First-principles data

We ran r2SCAN meta-GGA on Np₂Ir₃Ge in P6₃/mmc, no. 194 and found that its shear modulus is 81 GPa and its Young's modulus is 210 GPa.